The (100) surface of Zr21S8 (space group I4/m) was studied in DFT-r2SCAN, where its surface energy γ equals 1.56 J m-2.
Within DFT-r2SCAN, the (001) surface of Ir4CuGa3 (space group I4/mmm) is found to have a surface energy γ of 1.95 J m-2.